[DFT-PBEsol] antipolar orthorhombic (Pbca) Hf0.5Zr0.5O2 with Mg on 6.25% of the cation sites and compensating vacancies on 3.12% of the O sites, clamped to the polar phase's (111) plane at 0% biaxial strain, in its own lowest orientation, one quasi-random Hf15Zr15Mg2O62 cell (remark: not checked against measurements): shortest axis of the pseudocubic unit cell = 5.009 Å, pseudocubic lattice parameter bpc, with apc ≤ bpc ≤ cpc = 5.082 Å, largest pseudocubic lattice parameter = 5.210 Å
[DFT-HSE06] tetragonal (P42/nmc) Hf0.5Zr0.5O2 with Li on 6.25% of the cation sites and compensating vacancies on 4.69% of the O sites, stress-free, one quasi-random Hf15Zr15Li2O61 cell (remark: not checked against measurements; the tetragonal cell is distorted, and is tetragonal only on average; nearer to cubic than to tetragonal): shortest axis of the pseudocubic unit cell = 5.096 Å, pseudocubic lattice parameter bpc, with apc ≤ bpc ≤ cpc = 5.101 Å, largest pseudocubic lattice parameter = 5.126 Å
[DFT-r2SCAN] non-polar orthorhombic (Pbcn) HfO2 with Se on 3.12% of the anion sites, Hf32O62Se2 periodic cell, no epitaxial constraint, relaxed lattice (remark: not checked against measurements): shortest axis of the pseudocubic unit cell = 4.965 Å, pseudocubic lattice parameter bpc, with apc ≤ bpc ≤ cpc = 5.247 Å, largest pseudocubic lattice parameter = 5.756 Å
[DFT-PBEsol] HfO2 (polar orthorhombic Pca2₁) doped with Sc on 6.25% of the cation sublattice and charge-balanced by vacancies on 1.56% of O sites, polar-phase (001) in-plane lattice, ε∥ = +3%, this phase in its lowest-energy epitaxial orientation, single quasirandom Hf30Sc2O63 supercell (remark: not checked against measurements): shortest axis of the pseudocubic unit cell = 4.929 Å, pseudocubic lattice parameter bpc, with apc ≤ bpc ≤ cpc = 5.168 Å, largest pseudocubic lattice parameter = 5.378 Å
[DFT (LDA)] polar orthorhombic (Pca21) Hf0.5Zr0.5O2 with Ca on 6.25% of the cation sites and compensating vacancies on 3.12% of the O sites, clamped to the polar phase's (001) plane at 0% biaxial strain, in its own lowest orientation, one quasi-random Hf15Zr15Ca2O62 cell (remark: not checked against measurements): shortest axis of the pseudocubic unit cell = 5.002 Å, pseudocubic lattice parameter bpc, with apc ≤ bpc ≤ cpc = 5.055 Å, largest pseudocubic lattice parameter = 5.201 Å
[r2SCAN+rVV10] non-polar orthorhombic Hf0.5Zr0.5O2 (space group Pbcn) co-doped with 3.12 cat.% Zn and 3.12 cat.% W, stress-free, Hf15Zr15ZnWO64 SQS supercell, one configuration (remark: not checked against measurements): shortest axis of the pseudocubic unit cell = 4.945 Å, pseudocubic lattice parameter bpc, with apc ≤ bpc ≤ cpc = 5.190 Å, largest pseudocubic lattice parameter = 5.673 Å
[DFT-PBEsol] Hf0.5Zr0.5O2 + 6.25 at.% Sr + 12.5 at.% Nb (cation basis), orthorhombic Pbca, antipolar, stress-free, Hf13Zr13Nb4Sr2O64 SQS supercell, one configuration (remark: not checked against measurements): shortest axis of the pseudocubic unit cell = 5.020 Å, pseudocubic lattice parameter bpc, with apc ≤ bpc ≤ cpc = 5.077 Å, largest pseudocubic lattice parameter = 5.248 Å
[DFT-PBEsol] antipolar orthorhombic (Pbca) HfO2 with uncompensated vacancies on 3.12% of the O sites, clamped to the polar phase's (111) plane at 0% biaxial strain, in its own lowest orientation, Hf32O62 cell (remark: not checked against measurements): shortest axis of the pseudocubic unit cell = 4.999 Å, pseudocubic lattice parameter bpc, with apc ≤ bpc ≤ cpc = 5.025 Å, largest pseudocubic lattice parameter = 5.222 Å